ωB97M-V//ωB97X-D3(BJ) gives the dissociative attachment process e + AsOF2 → O + AsF2⁻ in the gas phase (remark: not checked against measurements) a thermochemical threshold energy at 0 K of 2.17 eV.
ωB97M-V//ωB97X-D3(BJ) predicts that the gas-phase dissociative electron attachment e⁻ + GaMe2(dmae) → GaMe(dmae) + CH3⁻ (dmae: 2-dimethylaminoethoxo) (remark: not checked against measurements) has a thermochemical threshold energy at 0 K of 3.27 eV.
CCSD(T)//ωB97X-D3(BJ) gives the gas-phase dissociative ionization e⁻ + SnHEt2 → SnHEt + C2H5⁺ + 2 e⁻ (remark: not checked against measurements) a thermochemical threshold energy at 0 K of 9.64 eV.
ωB97M-V//ωB97X-D3(BJ) predicts that the reaction ZnCl2(NH3)(g) + e⁻ → ZnCl2⁻(g) + NH3(g) (remark: not checked against measurements) has a thermochemical threshold energy at 0 K of -0.25 eV.
r2SCAN-D4//ωB97X-D3(BJ) predicts that the gas-phase dissociative ionization e⁻ + C6F5 → C6F4 (SMILES Fc1c#cc(F)c(F)c1F) + F⁺ + 2 e⁻ (parent molecule: pentafluorophenyl radical) (remark: not checked against measurements) has a thermochemical threshold energy at 0 K of 21.66 eV.
PBE0-D3(BJ)//ωB97X-D3(BJ) predicts that the gas-phase ion-pair formation e⁻ + AlCl(OMe) → AlCl⁻ + OCH3⁺ (rearranged) + e⁻ (remark: not checked against measurements) has a thermochemical threshold energy at 0 K of 9.84 eV.
r2SCAN-D4//ωB97X-D3(BJ) predicts that the reaction CHF2(g) + e⁻ → CF2⁺(g) + H(g) + 2e⁻ (remark: not checked against measurements) has a thermochemical threshold energy at 0 K of 13.98 eV.
CCSD(T)//ωB97X-D3(BJ) gives the reaction Si2H5Cl(g) + e⁻ → SiH2Cl⁻(g) + SiH3(g) (parent molecule: chlorodisilane) (remark: not checked against measurements) a thermochemical threshold energy at 0 K of 1.40 eV.
r2SCAN-D4//ωB97X-D3(BJ) predicts that the gas-phase ion-pair formation e⁻ + AlCl(OtBu) → Al(OtBu)⁺ + Cl⁻ + e⁻ (remark: not checked against measurements) has a thermochemical threshold energy at 0 K of 7.96 eV.
r2SCAN-D4//ωB97X-D3(BJ) predicts that the gas-phase dissociative electron attachment e⁻ + AlMe(NCO) → Al(NCO) + CH3⁻ (remark: not checked against measurements) has a thermochemical threshold energy at 0 K of 1.79 eV.
B2GP-PLYP-D3(BJ)//ωB97X-D3(BJ) gives the gas-phase dissociative electron attachment e⁻ + HfCl(NMe2)2 → HfCl(NMe2)⁻ + NMe2 (remark: not checked against measurements) a thermochemical threshold energy at 0 K of 3.38 eV.
B2GP-PLYP-D3(BJ)//ωB97X-D3(BJ) gives the gas-phase ion-pair formation e⁻ + SnH(OMe)2 → SnH(OMe)⁻ + OCH3⁺ (rearranged) + e⁻ (remark: not checked against measurements) a thermochemical threshold energy at 0 K of 8.08 eV.
PBE0-D3(BJ)//ωB97X-D3(BJ) gives the gas-phase dissociative ionization e⁻ + Li(dmae) → Li⁺ + dmae + 2 e⁻ (dmae: 2-dimethylaminoethoxo) (remark: not checked against measurements) a thermochemical threshold energy at 0 K of 9.49 eV.
B2GP-PLYP-D3(BJ)//ωB97X-D3(BJ) gives the gas-phase dissociative electron attachment e⁻ + InFI2 → InFI + I⁻ (remark: not checked against measurements) a thermochemical threshold energy at 0 K of -0.34 eV.
B2GP-PLYP-D3(BJ)//ωB97X-D3(BJ) gives the reaction CF3CH2OCF2CHF2(g) + e⁻ → CF3CH2OCF2⁻(g) + CHF2(g) (parent molecule: 1,1,2,2-tetrafluoroethyl 2,2,2-trifluoroethyl ether) (remark: not checked against measurements) a thermochemical threshold energy at 0 K of 2.21 eV.
ωB97M-V//ωB97X-D3(BJ) gives the gas-phase electron-impact dissociative ionization YI2 + e⁻ → I⁺ + YI + 2e⁻ (remark: not checked against measurements; includes a large, rough spin-orbit shift) a thermochemical threshold energy at 0 K of 13.76 eV.
B2GP-PLYP-D3(BJ)//ωB97X-D3(BJ) gives the gas-phase dissociative electron attachment e⁻ + HfF(NMe2)2 → Hf(NMe2)2⁻ + F (remark: not checked against measurements) a thermochemical threshold energy at 0 K of 6.77 eV.
ωB97M-V//ωB97X-D3(BJ) predicts that the gas-phase dissociative ionization e⁻ + B(SMe)3 → B(SMe)2⁺ + SMe + 2 e⁻ (remark: not checked against measurements) has a thermochemical threshold energy at 0 K of 10.53 eV.
ωB97M-V//ωB97X-D3(BJ) predicts that the gas-phase dissociative electron attachment e⁻ + SiF3(OSiMe3) → SiF3⁻ + OSiMe3 (remark: not checked against measurements) has a thermochemical threshold energy at 0 K of 3.75 eV.
PBE0-D3(BJ)//ωB97X-D3(BJ) gives the dissociative attachment process e + HfBr2 → Br + HfBr⁻ in the gas phase (remark: not checked against measurements) a thermochemical threshold energy at 0 K of 3.92 eV.
ωB97M-V//ωB97X-D3(BJ) gives the gas-phase dissociative electron attachment e⁻ + VCl3(SMe) → VCl2(SMe) + Cl⁻ (remark: not checked against measurements) a thermochemical threshold energy at 0 K of -0.45 eV.
ωB97M-V//ωB97X-D3(BJ) gives the gas-phase dissociative electron attachment e⁻ + SnMe3(NSi2H6) → SnMe3⁻ + NSi2H6 (remark: not checked against measurements) a thermochemical threshold energy at 0 K of 2.21 eV.
r2SCAN-D4//ωB97X-D3(BJ) predicts that the reaction CuF(NH2)(g) + e⁻ → Cu(NH2)(g) + F⁻(g) (remark: not checked against measurements; the double hybrid and the other functionals disagree) has a thermochemical threshold energy at 0 K of 1.42 eV.
PBE0-D3(BJ)//ωB97X-D3(BJ) predicts that the reaction CH3CHF(g) + e⁻ → C2H3F⁺(g) + H(g) + 2e⁻ (parent molecule: 1-fluoroethyl radical) (remark: not checked against measurements) has a thermochemical threshold energy at 0 K of 11.70 eV.
r2SCAN-D4//ωB97X-D3(BJ) predicts that the gas-phase dissociative ionization e⁻ + nacnac → CH3NC(CH3)CHC(CH3)NCH2 + H⁺ + 2 e⁻ (parent molecule: the neutral radical of the N,N'-dimethyl-2,4-pentanediiminato ligand) (remark: not checked against measurements) has a thermochemical threshold energy at 0 K of 15.91 eV.
r2SCAN-D4//ωB97X-D3(BJ) predicts that the gas-phase dissociative ionization e⁻ + IrCp(C2H4)(CO) → Ir(C2H4)(CO)⁺ + Cp + 2 e⁻ (remark: not checked against measurements) has a thermochemical threshold energy at 0 K of 11.74 eV.
CCSD(T)//ωB97X-D3(BJ) gives the gas-phase electron-impact dissociative ionization NH3 + e⁻ → H⁺ + NH2 + 2e⁻ a thermochemical threshold energy at 0 K of 18.14 eV.
r2SCAN-D4//ωB97X-D3(BJ) gives the gas-phase dissociative electron attachment e⁻ + GeMe2Br2 → GeMe2Br⁻ + Br (remark: not checked against measurements) a thermochemical threshold energy at 0 K of 1.60 eV.
r2SCAN-D4//ωB97X-D3(BJ) gives the gas-phase dissociative electron attachment e⁻ + AsHI → AsI + H⁻ (remark: not checked against measurements) a thermochemical threshold energy at 0 K of 2.04 eV.
CCSD(T)//ωB97X-D3(BJ) predicts that the gas-phase electron-impact dissociative ionization SiF2ClBr + e⁻ → Cl⁺ + SiF2Br + 2e⁻ (remark: not checked against measurements) has a thermochemical threshold energy at 0 K of 17.78 eV.
r2SCAN-D4//ωB97X-D3(BJ) predicts that the reaction RhCl4(g) + e⁻ → RhCl3(g) + Cl⁻(g) (remark: not checked against measurements; a ground state's spin is unsure) has a thermochemical threshold energy at 0 K of -1.18 eV.
r2SCAN-D4//ωB97X-D3(BJ) gives the gas-phase dissociative ionization e⁻ + SiHEt2 → SiEt2 + H⁺ + 2 e⁻ (remark: not checked against measurements) a thermochemical threshold energy at 0 K of 16.64 eV.